Task: estimate the transition-state theory on r2SCAN+rVV10 result for the reaction SiH(NMe2)3 → SiH(NMe2)2* + NMe2* (SiH(NMe2)3 = tris(dimethylamino)silane) at a full inhibitor layer of butanethiol (bound by BuSH → C4H9S* + ½ H2; 6.1 per nm²) on bare W(110) (1.48 nm² cell, gas at 10 Pa) (remark: not checked against measurements; from a constrained structure, not a true saddle; the final products' energy is unknown; with estimated vibrations).
Answer: log10 of the net rate per site in s⁻¹, ignoring competing reactions (150 °C) -112.3, log10 of the net rate per site in s⁻¹, ignoring competing reactions (250 °C) -91.7 and log10 of the net rate per site in s⁻¹, ignoring competing reactions (350 °C) -77.6

Q: What does transition-state theory on optB88-vdW//r2SCAN+rVV10 give for the reaction Ru(cymene)(chd·H)* + H2 → RuH(cymene)* + chd·H2 on amorphous TiO₂ surface with 4.1 OH per nm², after Ru(cymene)(chd) adsorption via H transfer from O-H* to chd, giving O-Ru(cymene)(chd·H)* (1.46 nm² slab cell, gas phase at 10 Pa) (remark: not checked against measurements; a lower path may exist; an approximate top, which may be no true saddle; one patch of a glass that a learned potential made)?
A: The Arrhenius activation energy of the reaction from the adsorbed state (250 °C) is 1.12 eV, the log10 of the rate constant of the reaction from the adsorbed state in s⁻¹ (250 °C) is -0.3, the log10 of the reverse rate constant in s⁻¹ (250 °C) is 5.5 and the log10 of the reaction probability per collision (250 °C) is -13.1.

Task: estimate the r2SCAN+rVV10 result for Mo(CO)6 adsorbed on bare Mo(110) slab (slab cell with a surface area of 1.12 nm²) (remark: the adsorbed molecule has a nearly broken bond).
Answer: shortest distance from the molecule's Mo to the surface's Mo 2.69 Å

Task: estimate the HSE06-D3(BJ)//r2SCAN+rVV10 result for (1,3-cyclohexadiene)(methylcyclopentadienyl)iridium adsorbed on amorphous Si3N4 with 4.3 NH2 and 4.3 NH per nm² (1.16 nm² cell) (remark: not checked against measurements; one patch of a glass that a learned potential made; the slab has a lower form).
Answer: molecular adsorption energy (negative if bound) -1.07 eV

Q: What does transition-state theory on optB88-vdW//r2SCAN+rVV10 give for the reaction Ru(EtCp)2 → Ru(EtCp)* + EtCp* (Ru(EtCp)2 = bis(ethylcyclopentadienyl)ruthenium) on aminated m-HfO₂(001) slab carrying bridge-bonded NH₂ (3.8 nm⁻²) and bridge-bonded OH (3.8 nm⁻²) (1.06 nm² slab cell, gas phase at 10 Pa) (remark: r2SCAN+rVV10 missed its lab check on sticking probabilities; a lower path may exist; crowded by its periodic images; the product can fall back, so it assumes a further step that takes 1 s; the slab has a lower form; with estimated vibrations)?
A: The log10 of the net rate per site in s⁻¹, ignoring competing reactions (150 °C) is -34.3, the log10 of the net rate per site in s⁻¹, ignoring competing reactions (250 °C) is -30.4, the log10 of the net rate per site in s⁻¹, ignoring competing reactions (350 °C) is -27.7 and the log10 of the net rate per site in s⁻¹, ignoring competing reactions (450 °C) is -25.8.

Task: estimate the rev-vdW-DF2//r2SCAN+rVV10 result for the reaction [C4H9S]* + Ru(EtCp)2 → EtCp* + [C4H9S]Ru(EtCp) (Ru(EtCp)2 = bis(ethylcyclopentadienyl)ruthenium) at a full inhibitor layer of butanethiol (bound by BuSH + NH2* → C4H9S* + NH3; 3.4 per nm²), less one molecule per cell, on Si(100)-2×1 fully covered by H–Si–Si–NH₂ dimers with the same orientation along the row (slab cell with a surface area of 1.18 nm²) (remark: not checked against measurements; a higher saddle may lie on the way; from a constrained structure, not a true saddle).
Answer: transition-state energy (relative to the separated reactants) 2.63 eV

Q: What does transition-state theory on r2SCAN+rVV10 give for the reaction O-H* + Hf(NMe2)4 → O-Hf(NMe2)3* + HNMe2 (Hf(NMe2)4 = tetrakis(dimethylamido)hafnium) at a full inhibitor layer of ethanol (bound by EtOH + OH* → C2H5O* + H2O; 5.7 per nm²), less one molecule per cell, on wurtzite CoO(0001) with 5.7 bridging OH per nm² (a model of native cobalt oxide) (1.40 nm² slab cell, gas phase at 10 Pa) (remark: not checked against measurements; with estimated vibrations)?
A: The log10 of the net rate per site in s⁻¹, ignoring competing reactions (150 °C) is -16.1, the log10 of the net rate per site in s⁻¹, ignoring competing reactions (250 °C) is -14.0 and the log10 of the net rate per site in s⁻¹, ignoring competing reactions (350 °C) is -12.6.

Task: estimate the rev-vdW-DF2//r2SCAN+rVV10 result for the reaction Co(CO)3(NO) → Co(CO)3* + NO* at a full inhibitor layer of aniline (bound by aniline → C6H6N* + ½ H2; 5.4 per nm²), less one molecule per cell, on bare Cu(111) slab (slab cell with a surface area of 1.48 nm²) (remark: not checked against measurements; from a constrained structure, not a true saddle; the top may be a constrained point on the way into the layer).
Answer: transition-state energy (relative to the separated reactants) 1.03 eV and shift of the transition-state energy by the inhibitor (inhibited less uninhibited surface, each at its best site) 1.22 eV

Q: What does transition-state theory on ωB97M-V//r2SCAN+rVV10 give for the reaction O-H* + Ru(EtCp)2 → O-Ru(EtCp)* + EtCpH (Ru(EtCp)2 = bis(ethylcyclopentadienyl)ruthenium) at a full inhibitor layer of trimethoxy(propyl)silane (bound by Si(nPr)(OMe)3 + H* → SiC5H13O2* + CH4O; 2.8 per nm²), less one molecule per cell, on amorphous SiO2 with 4.1 OH per nm² (1.45 nm² cell, gas at 10 Pa) (remark: not checked against measurements; one patch of a glass that a learned potential made; the slab has a lower form; with estimated vibrations)?
A: The log10 of the rate constant of desorption of the gaseous product in s⁻¹ (250 °C) is 9.7.

Q: What does r2SCAN+rVV10 give for the reaction [C6H6N]* + InMe3 → Me* + [C6H6N]InMe2* (InMe3 = trimethylindium) at a full inhibitor layer of aniline (bound by aniline → C6H6N* + ½ H2; 4.5 per nm²), less one molecule per cell, on pristine (100) surface of TiN (slab cell with a surface area of 1.78 nm²)?
A: The reacting In-N distance at the transition state is 2.30 Å, the reacting C-Ti distance at the transition state is 2.20 Å and the reacting In-C distance at the transition state is 2.91 Å.

Q: What does HSE06-D3(BJ)//r2SCAN+rVV10 give for MoCl5 adsorbed on a full inhibitor layer of octylphosphonic acid (bound by OctPO3H2 → OctPO3H2*; 4.5 per nm²) on amorphous Al₂O₃ surface with an OH density of 7.2 nm⁻² (slab cell with a surface area of 1.11 nm²) (remark: not checked against measurements; one patch of a glass that a learned potential made; the reference layer relaxed to a lower form; the slab has a lower form)?
A: The molecular adsorption energy (negative if bound) is -0.62 eV.

Q: What does transition-state theory on optB88-vdW//r2SCAN+rVV10 give for H2 adsorbed on amorphous MoO3 with 4.1 OH per nm² (a model of molybdenum's native oxide), carrying the product of O-H* + MoF6 → O-MoF5* + HF (1.46 nm² cell) (remark: not checked against measurements; one patch of a glass that a learned potential made; the precursor's own reaction is doubtful)?
A: The Arrhenius activation energy of molecular desorption (250 °C) is 0.02 eV, the log10 of the rate constant of molecular desorption in s⁻¹ (150 °C) is 12.2, the log10 of the rate constant of molecular desorption in s⁻¹ (250 °C) is 12.3, the log10 of the rate constant of molecular desorption in s⁻¹ (350 °C) is 12.3 and the log10 of the rate constant of molecular desorption in s⁻¹ (450 °C) is 12.3.

Q: What does RPBE//r2SCAN+rVV10 give for the reaction C3H7O* + H2 → iPrOH + H* at a full inhibitor layer of isopropanol (bound by iPrOH → C3H7O* + ½ H2; 3.8 per nm²) on bare Ru(0001) slab (slab cell with a surface area of 1.57 nm²) (remark: r2SCAN+rVV10 missed its lab check on layers' densities and losses)?
A: The reaction energy (from the separated reactants to the adsorbed products) is -0.23 eV, the reaction energy (from the separated reactants to the separated products) is -0.91 eV and the desorption energy of the gaseous product is -0.68 eV.

Task: estimate the transition-state theory on r2SCAN+rVV10 result for the reaction Si-H* + RuCp2 → Si-Ru(C5H5)* + CpH (with further changes of bonds; RuCp2 = bis(cyclopentadienyl)ruthenium) on Si0.5Ge0.5(100)-(2×1), with one H on each dimer atom (1.22 nm² cell, gas at 10 Pa) (remark: this method missed its lab check on sticking probabilities; one random arrangement of the alloy).
Answer: Arrhenius activation energy of the reaction from the adsorbed state (250 °C) 1.72 eV, log10 of the prefactor of the reaction from the adsorbed state in s⁻¹ (250 °C) 12.8, log10 of the rate constant of the reaction from the adsorbed state in s⁻¹ (250 °C) -3.8, log10 of the reverse rate constant in s⁻¹ (250 °C) 12.2 and log10 of the reaction probability per collision (250 °C) -15.5

Task: estimate the HSE06-D3(BJ)//r2SCAN+rVV10 result for (cyclopentadienyl)tris(dimethylamido)hafnium adsorbed on OH-terminated 4H-SiC(0001) (one OH per surface Si atom) (slab cell with a surface area of 0.98 nm²) (remark: not checked against measurements; on the hexagonally stacked one of this polytype's two terraces).
Answer: molecular adsorption energy (negative if bound) -0.80 eV